{"compound": "Si(110) (rest of the surface covered with H)", "system": "reaction SiF4(g) → SiF3* + F* (dissociative adsorption) at two bonded surface atoms (bare Si and bare Si), 1.25 nm² cell", "method": "HSE06-D3(BJ)//r²SCAN+rVV10 with a ωB97M-V cluster correction", "remark": "not checked against measurements", "adsorption energy before reaction (negative if bound) [eV]": -0.28, "reaction energy (from the separated reactants to the product) [eV]": -1.92}
{"compound": "a-SiO2 with 4.1 surface OH sites per nm²", "system": "etch step (*O)SiF3 + CH3F(g) → *OCH3 + SiF4(g) (CH3F breaking the last Si-O back bond; once the site has reacted with 2 HF), at the Si that starts bonded to F at 1.56, F at 1.57, F at 1.57 and O at 1.60 Å, whose 1.60 Å bond breaks, 1.45 nm² cell", "method": "HSE06-D3(BJ)//r²SCAN+rVV10 with a CCSD(T) cluster correction", "remark": "not checked against measurements; one patch of a glass that a learned potential made; one site of one small amorphous model; the surface is metastable, as it has a lower form", "adsorption energy before reaction (negative if bound) [eV]": -0.34, "reaction energy (from the separated reactants to the separated products) [eV]": 0.09, "reaction energy (from the separated reactants to the adsorbed products, before desorption) [eV]": -0.21}